1. Hf4Fe4Cu2Rh2AlIn3 [Fmm2]: vdW-DF2 average DOS within approximately ±0.4 eV of the Fermi level 0.587 states/eV per atom, largest atomic spin magnetic moment 0.937 μB
2. AlFeSn [I4mm]: LDA enthalpy of formation 0.0 eV/atom
3. C10H16N2O2 [P-1]: GW (G₀W₀@PBEsol) calculated E_gap 5.3 eV
4. CdHfMgZn [Amm2]: r²SCAN density 8.294 g/cc, avg. NN distance rNN 2.849 Å
5. NiPdSn₂ [P4mm], +4.5% biaxial strain in the (001) plane: LDA average DOS within approximately ±0.2 eV of the Fermi level 0.479 states/eV per atom, Fermi-surface average of vF 5.037 10⁵ m/s
6. CoMnNi4 [Pm]: r²SCAN enthalpy of formation 0.0 eV/atom
7. SrAg2S2 [P-3m1]: r²SCAN volume per atom 22 Å^3/atom
8. Ni₂PdPtSi₄ [P1]: BEEF-vdW average DOS within approximately ±0.4 eV of the Fermi level 0.311 states/eV per atom